Simulation summary

Q: What does HSE06 ΔSCF on r2SCAN geometries give for a Zn atom (with a share of the trapped electrons; neighbours O at 2.02, 2.04 and 2.08 Å; nearest metal Ga at 2.56 Å; 1.73 Å from the defect) at an O vacancy (charge 0; the missing O was bonded to 1 Ga and 2 Zn; nearest metals Ga at 1.5 Å, Zn at 1.7 Å, Zn at 2.2 Å, Zn at 3.1 Å and Zn at 3.2 Å) in amorphous 1:1:4 indium-gallium-zinc oxide (remark: not checked against measurements; a learned potential made the glass)?
A: The Zn 2p core-level binding energy shift relative to the Zn average in the defect-free film is 0.13 eV.

Task: estimate the LAK ΔSCF on r2SCAN geometries result for a Zn atom (neighbours O at 1.90, 2.03 and 2.06 Å; H at 1.70 Å; nearest metal Zn at 2.83 Å; 1.7 Å from the defect) at two interstitial H from a split H2 (charge 0; as one H on metal and a hydroxyl; the metals nearest to either H are Zn at 1.7 Å, In at 2.1 Å, In at 2.6 Å, In at 2.8 Å and In at 2.9 Å) in amorphous In-Zn oxide (In:Zn = 2:1) (remark: not checked against measurements; a learned potential made the glass).
Answer: Zn 2p core-level binding energy shift relative to the Zn average in the defect-free film 0.09 eV

Q: What does LAK ΔSCF on r2SCAN geometries give for a Zn atom (neighbours O at 1.97, 1.97, 1.98 and 2.11 Å; nearest metal Ga at 2.95 Å) in amorphous 2:1:3 indium-gallium-zinc oxide (pristine, quenched model 3) (remark: not checked against measurements; a learned potential made the glass)?
A: The Zn 2p core-level binding energy shift relative to the Zn average in the defect-free film is -0.03 eV.

Q: What does LAK ΔSCF on r2SCAN geometries give for a Zn atom (neighbours O at 1.92, 1.99, 2.04 and 2.16 Å; nearest metal In at 2.80 Å) in amorphous InGaZnO4 (cooled at 3 K/ps) (defect-free, quenched sample 6) (remark: not checked against measurements; a learned potential made the glass)?
A: The Zn 2p core-level binding energy shift relative to the Zn average in the defect-free film is 0.24 eV.

Task: estimate the LAK ΔSCF on r2SCAN geometries result for a Zn atom (with a share of the trapped electrons; neighbours O at 2.06, 2.16, 2.21, 2.22 and 2.41 Å; nearest metal Ga at 2.56 Å; 5.58 Å from the defect) at interstitial H (charge -1; as a hydroxyl; nearest metals Ga at 2.4 Å, Ga at 2.6 Å, Zn at 2.7 Å, Ga at 2.8 Å and In at 3.0 Å) in amorphous In-Ga-Zn oxide (In:Ga:Zn = 1:4:1) (remark: not checked against measurements; a learned potential made the glass; it may ionize in a larger cell; metals trap two of the electrons, and in HSE06 such forms are almost never as stable as charge +1; without the cell's charged background, about 0.2 eV higher per unit of positive charge).
Answer: Zn 2p core-level binding energy shift relative to the Zn average in the defect-free film -0.28 eV

Task: estimate the r2SCAN ΔSCF result for a Zn atom (neighbours O at 1.91, 1.96, 1.98, 2.10 and 2.27 Å; nearest metal Zn at 2.83 Å; 2.67 Å from the defect) at interstitial H (charge +1; as a hydroxyl; nearest metals In at 2.6 Å, In at 2.6 Å, Zn at 2.7 Å, Zn at 2.7 Å and In at 3.0 Å) in amorphous 5:1:6 indium-gallium-zinc oxide (remark: not checked against measurements; a learned potential made the glass; without the cell's charged background, about 0.2 eV higher per unit of positive charge).
Answer: Zn 2p core-level binding energy shift relative to the Zn average in the defect-free film -0.46 eV

Task: estimate the LAK ΔSCF on r2SCAN geometries result for a Zn atom (neighbours O at 1.95, 1.95 and 1.97 Å; H at 1.61 Å; nearest metal Ga at 2.89 Å; 1.61 Å from the defect) at interstitial H (charge -1; as H on metal; nearest metals Zn at 1.6 Å, Ga at 1.7 Å, Ga at 3.0 Å, Ga at 3.1 Å and Ga at 3.6 Å) in amorphous gallium zinc oxide with an atomic Ga:Zn ratio of 5:1 (remark: not checked against measurements; a learned potential made the glass; usually not the lowest form at this charge; without the cell's charged background, about 0.2 eV higher per unit of positive charge).
Answer: Zn 2p core-level binding energy shift relative to the Zn average in the defect-free film -0.36 eV

Q: What does r2SCAN ΔSCF give for a Zn atom (neighbours O at 1.91, 1.97, 2.01 and 2.12 Å; nearest metal Ga at 3.08 Å) in amorphous Ga-Zn oxide (Ga:Zn = 2:1) (defect-free, quenched sample 5) (remark: not checked against measurements; a learned potential made the glass)?
A: The Zn 2p core-level binding energy shift relative to the Zn average in the defect-free film is -0.18 eV.

Task: estimate the r2SCAN ΔSCF result for zinc substituting for gallium next to lithium at an interstitial site in hexagonal gallium nitride (charge 0, atom: Zn with 4 N at 1.93 to 2.11 Å and 1 Li at 2.24 Å, part of the defect) (remark: such values missed their lab check, which had only other elements).
Answer: Zn 2p core-level shift with respect to Zn_Ga in the -1 charge state 0.80 eV, Zn 2p initial-state CLS vs. Zn_Ga (q = -1) 0.86 eV and final-state component of the Zn 2p CLS (vs. Zn_Ga with q = -1) -0.06 eV

Q: What does HSE06 ΔSCF on r2SCAN geometries give for a Zn atom (with a share of the trapped electrons; neighbours O at 1.93, 1.98 and 2.05 Å; nearest metal In at 2.63 Å; 2.48 Å from the defect) at interstitial H (charge -1; as a hydroxyl; nearest metals Zn at 2.5 Å, Zn at 2.5 Å, In at 2.6 Å, In at 2.9 Å and In at 3.1 Å) in amorphous indium zinc oxide with an atomic In:Zn ratio of 1:1 (remark: not checked against measurements; a learned potential made the glass; it may ionize in a larger cell; metals trap two of the electrons, and in HSE06 such forms are almost never as stable as charge +1; includes a lasting rearrangement of the glass; without the cell's charged background, about 0.2 eV higher per unit of positive charge)?
A: The Zn 2p core-level binding energy shift relative to the Zn average in the defect-free film is -0.14 eV.

Q: What does r2SCAN ΔSCF give for a Zn atom (neighbours O at 2.02, 2.05, 2.07, 2.11 and 2.42 Å; H at 1.85 Å; nearest metal Ga at 2.82 Å; 1.85 Å from the defect) at interstitial H (charge -1; as H on metal; nearest metals Zn at 1.9 Å, Ga at 2.0 Å, In at 2.1 Å, In at 3.1 Å and In at 3.1 Å) in amorphous 10:1:1 indium-gallium-zinc oxide (remark: not checked against measurements; a learned potential made the glass; usually not the lowest form at this charge; without the cell's charged background, about 0.2 eV higher per unit of positive charge)?
A: The Zn 2p core-level binding energy shift relative to the Zn average in the defect-free film is 0.34 eV.

Q: What does r2SCAN ΔSCF give for a Zn atom (with a share of the trapped electrons; neighbours O at 1.96, 2.04 and 2.10 Å; nearest metal Ga at 2.44 Å; 3.69 Å from the defect) at interstitial H (charge -1; as a hydroxyl; nearest metals Ga at 2.4 Å, Zn at 2.5 Å, Zn at 2.5 Å, Zn at 2.7 Å and Zn at 2.7 Å) in amorphous gallium zinc oxide with an atomic Ga:Zn ratio of 1:2 (remark: not checked against measurements; a learned potential made the glass; metals trap two of the electrons, and in HSE06 such forms are almost never as stable as charge +1; includes a lasting rearrangement of the glass; without the cell's charged background, about 0.2 eV higher per unit of positive charge)?
A: The Zn 2p core-level binding energy shift relative to the Zn average in the defect-free film is 0.25 eV.

Task: estimate the LAK ΔSCF on r2SCAN geometries result for a Zn atom (with a share of the trapped electrons; neighbours O at 1.95 and 2.00 Å; nearest metal Zn at 2.37 Å; 4.43 Å from the defect) at interstitial H (charge -1; as a hydroxyl; nearest metals Zn at 2.4 Å, Zn at 2.5 Å, Zn at 2.7 Å, Zn at 2.8 Å and Zn at 2.8 Å) in amorphous indium zinc oxide with an atomic In:Zn ratio of 1:5 (remark: not checked against measurements; a learned potential made the glass; it may ionize in a larger cell; metals trap two of the electrons, and in HSE06 such forms are almost never as stable as charge +1; without the cell's charged background, about 0.2 eV higher per unit of positive charge).
Answer: Zn 2p core-level binding energy shift relative to the Zn average in the defect-free film 0.21 eV

Q: What does r2SCAN ΔSCF give for a Zn atom (neighbours O at 1.98, 2.02, 2.08, 2.14 and 2.17 Å; nearest metal In at 2.89 Å) in amorphous 3:1:1 indium-gallium-zinc oxide (pristine, quenched model 7) (remark: not checked against measurements; a learned potential made the glass)?
A: The Zn 2p core-level binding energy shift relative to the Zn average in the defect-free film is 0.00 eV.

Q: What does r2SCAN ΔSCF give for a Zn atom (with a share of the trapped electrons; neighbours O at 2.00, 2.01 and 2.13 Å; nearest metal Ga at 2.45 Å; 1.63 Å from the defect) at an O vacancy (charge 0; the missing O was bonded to 2 In, 1 Ga and 1 Zn; nearest metals Zn at 1.6 Å, Ga at 1.7 Å, In at 2.4 Å, In at 2.6 Å and In at 3.5 Å) in amorphous In-Ga-Zn oxide (In:Ga:Zn = 2:3:1) (remark: not checked against measurements; a learned potential made the glass)?
A: The Zn 2p core-level binding energy shift relative to the Zn average in the defect-free film is 0.20 eV.

Q: What does PBEsol ΔSCF on HSE06 geometries give for a Zn atom (bonded to 4 O at 1.89 to 2.21 Å; 2.1 Å from the defect's centre; 0.3 Å into the amorphous InGaZn4O7 from the interface) at an O vacancy (charge +2; 0.1 Å into the amorphous Al2O3 from the interface) in a stack of Al2O3 on InGaZn4O7 (both amorphous) (remark: atoms' shifts narrowly missed their lab check; one small model of the interface; includes a wider rearrangement of the stack)?
A: The Zn 2p chemical shift relative to the same atom in the absence of the defect is 1.16 eV, the Zn 2p chemical shift due to initial-state effects, relative to the same atom in the defect-free system is 1.41 eV and the ΔEB^final(Zn 2p), screening term only, vs. the same atom without the defect is -0.25 eV.

Q: What does LAK ΔSCF on r2SCAN geometries give for a metal with a share of the trapped electrons at an O vacancy (charge 0) in amorphous gallium zinc oxide with an atomic Ga:Zn ratio of 1:1 (remark: not checked against measurements; a learned potential made the glass; some sites include a lasting rearrangement of the glass)?
A: The highest Zn 2p core-level shift among 21 Zn sites, relative to the mean Zn 2p binding energy of the defect-free film is 0.75 eV, the Zn 2p binding energy shift scatter (1σ, 21 sites where the selected atom is Zn) is 0.30 eV, the mean Zn 2p binding energy of the 5 sites bound to 2 O minus that of all Zn atoms in the defect-free film is 0.35 eV and the mean Zn 2p binding energy of the 16 sites bound to 3 O minus that of all Zn atoms in the defect-free film is 0.06 eV.

Task: estimate the LAK ΔSCF on r2SCAN geometries result for a Zn atom (with a share of the trapped electrons; neighbours O at 1.99, 2.04 and 2.09 Å; nearest metal Ga at 2.36 Å; 4.92 Å from the defect) at interstitial H (charge -1; as a hydroxyl; nearest metals Zn at 2.4 Å, Ga at 2.4 Å, Ga at 2.6 Å, Ga at 2.8 Å and Zn at 3.1 Å) in amorphous 1:3:6 indium-gallium-zinc oxide (remark: not checked against measurements; a learned potential made the glass; metals trap two of the electrons, and in HSE06 such forms are almost never as stable as charge +1; without the cell's charged background, about 0.2 eV higher per unit of positive charge).
Answer: Zn 2p core-level binding energy shift relative to the Zn average in the defect-free film -0.08 eV